{"formula": "bare (-111) surface of monoclinic HfO2", "case": "F atom (in F4W; bonded to W; F-W 1.85 Å) of the adsorbed product of the step WF5* → WF4* + F* (earlier: WF6 dissociates at its bond to F), areal coverage of 0.76 per square nanometer", "xc": "r2SCAN ΔSCF on r2SCAN+rVV10 geometries", "remark": "its lab check passed, but had no case like this; the product may have lower forms; less sure, as electrons probably drifted into a level that the hole pulls down", "F 1s core ionization energy (relative to the vacuum level of the surface with no adsorbate, calibrated using one experimental peak) [eV]": 690.65}